Computed values

1. Na3Mn2SbO6 [C2/m], Pb substituting for Mn, 1 in 6: r²SCAN+rVV10 total magnetization of the cell 5 μB, largest on-site spin moment 4.386 μB
2. FrRb$_3$Te$_2$ [P-4m2, no. 115]: HSE06 hybrid DFT calculated width of the largest electronic gap close to E$_F$ 2.353 eV, calculated E$_{gap}$ (HOMO-LUMO) 2.353 eV
3. BaPd$_2$Ga [P6$_3$/mmc, no. 194], (11-20) face, 8.8 Å slab: GGA-PBEsol DOS near E$_F$ (about ±0.2 eV) 0.499 states/eV per atom
4. Ru$_3$Rh$_2$CoAl$_6$ [C2/m, no. 12], Pt substituting for Ru (Pt$_\text{Ru}$) (site 1 of 2), on 1 of 6 sublattice sites: DFT-LDA (remark: doubtful: it includes the strain energy of another functional's geometry) energy of substitution -1.18 eV
5. LaIrSbO [P4/nmm, no. 129], (100) face, 6.3 Å slab: r2SCAN meta-GGA E$_{vac}$ − E$_F$ 3.53 eV
6. Ag$_2$Cr$_2$SiS$_6$ [C2/m, no. 12], (010) face, 15.4 Å slab: r²SCAN+rVV10 (remark: not the ground state) net magnetic moment μ 0.55 μB/atom
7. ScAlO3 perovskite [Pnma], C substituting for O (site 1 of 2), 4.17% C: r2SCAN meta-GGA total magnetization of the cell 2 μB, largest on-site spin moment 1.048 μB
8. NaTi$_2$TaO$_6$ [R-3, no. 148]: SevenNet-0 (machine-learned potential) formation energy -2.72 eV atom⁻¹
9. inverse perovskite Ba3PbO [Pm-3m]: HSE06 hybrid DFT shear modulus (VRH average) 27.27 GPa, E$_{VRH}$ 65.97 GPa, C11 69.75 GPa, C12 21.91 GPa, C44 29.76 GPa, isotropic Poisson ratio (VRH) 0.210
10. HfTiGe [I4/mmm, no. 139], (001) face, 14.7 Å slab: DFT-LDA calculated band gap E$_g$ 0.00 eV
11. K$_2$NaI$_3$ [Immm, no. 71]: HSE06 hybrid DFT calculated width of the largest electronic gap close to E$_F$ 4.727 eV, calculated E$_{gap}$ (HOMO-LUMO) 4.727 eV
12. Ta$_3$Nb$_3$S$_8$ [Pm, no. 6]: DFT-LDA (remark: doubtful: it includes the strain energy of another functional's geometry) formation energy -1.27 eV atom⁻¹
13. BaSrRh6Zn4 [P6/mmm]: GGA-PBEsol DOS near E$_F$ (about ±0.4 eV) 1.073 states/eV per atom, shear modulus (VRH average) 52.22 GPa, E$_{VRH}$ 137.9 GPa, C11 180.9 GPa, C12 97.21 GPa, C13 91.76 GPa
14. Hf$_3$ZrO$_8$ [I-42m, no. 121]: HSE06 hybrid DFT formation energy referenced to the P42/nmc phases of HfO$_2$ and ZrO$_2$ 0.695 meV/atom
15. Ga$_5$AlSb$_6$ [Pmm2, no. 25], In substituting for Ga (In$_\text{Ga}$) (site 2 of 3), on 1 of 10 sublattice sites: PET-OMat-S (machine-learned potential) energy of substitution 0.16 eV
16. NbWS$_2$Se$_2$ [P3m1, no. 156], neutral vacant Se site (Va$_\text{Se}$) (site 4 of 4), 48 atoms per supercell, pure elements as reference: r2SCAN meta-GGA (remark: doubtful: it includes the strain energy of another functional's geometry) E$_f$ 1.92 eV